When CuSeF (P2/m) is calculated with HSE06, the magnitude of the largest Cu magnetic moment within atomic spheres is 0.55 μ_B.
When the chromium neptunium molybdenum oxide CrNpMoO6 (P-31c) is calculated with HSE06, the magnitude of the largest Cr magnetic moment within atomic spheres is 2.44 μ_B, the magnitude of the largest Mo magnetic moment within atomic spheres is 1.68 μ_B and the magnitude of the largest Np magnetic moment within atomic spheres is 1.45 μ_B.
We ran HSE06 on PtCoSbO6 (P-31c) and found that its magnitude of the largest Co magnetic moment within atomic spheres is 3.15 μ_B and its magnitude of the largest O magnetic moment within atomic spheres is 0.12 μ_B.
When C12H8CuMo3N4O11 (P-1) is calculated with HSE06, the magnitude of the largest Cu magnetic moment within atomic spheres is 0.75 μ_B.